Simulation summary

Compound; Space group; Functional; Remark; Formation energy per atom [eV per atom]
ordered Sn2.5Ge0.5Pb2; Cm; r2SCAN; -; 0.13
Al1 N2 Ti1; Cm; MACE-MPA-0 (machine-learned potential); -; -1.39
Ge3 La4 Se3 Y2; Cm; PET-OMAD-S (machine-learned potential); -; -1.38
Br2 Cl4 Sn3; P-3m1; r2SCAN+rVV10; -; -1.07
ordered Cd0.5Hg0.5Se0.25Te0.75; R-3m; BEEF-vdW; doubtful: it includes the strain energy of another functional's geometry; -0.08
HfSn2PtSe8; P3m1; r2SCAN+rVV10; -; -0.72
Co1 Hf4 Ir2; R-3m; PBEsol; -; -0.67
Mg5 Zr3; I4/mmm; r2SCAN; -; 0.09
ordered Ta1.5Nb1.5W2Mo2; Cmmm; HSE06; doubtful: it includes the strain energy of another functional's geometry; -0.06
InGa3SbAs3; P1; r2SCAN; -; -0.36
C12H14N4O6Zn; P-1; PBEsol+D3; doubtful: it includes the strain energy of another functional's geometry; -0.51
ordered HgS0.25Se0.5Te0.25; P4mm; PBEsol; -; -0.06
Cr1 N5 V1 W3; R3m; PET-OMat-S (machine-learned potential); not the ground state; -0.25
ordered In0.75Ga0.25P0.5Sb0.5; Pm; HSE06; doubtful: it includes the strain energy of another functional's geometry; -0.18
ordered GeCdSe0.5Te1.5; P3m1; rev-vdW-DF2; -; -0.06
Pd3Ni2GeSi4; Amm2; PBEsol; -; -0.35
barium metaniobate; Pbcn; PBEsol; -; -2.95
Si10 Ta1 V2 W2; I4/mmm; r2SCAN; -; -0.35
In3P2As; I4/mmm; PET-OMat-S (machine-learned potential); -; 0.01
La2SbSe; Imma; SevenNet-0 (machine-learned potential); -; -1.64
As2 Ba2 O1 Pb2; I4/mmm; r2SCAN+rVV10; doubtful: it includes the strain energy of another functional's geometry; -1.11
Zr2Ta3NbN2; P4mm; PBEsol; -; -0.95
As1 Au5 Ba2 Sb2; P-4m2; LDA; doubtful: it includes the strain energy of another functional's geometry; -0.47
N1 O1 Zr4; I4_1md; SCAN+rVV10; doubtful: it includes the strain energy of another functional's geometry; -1.75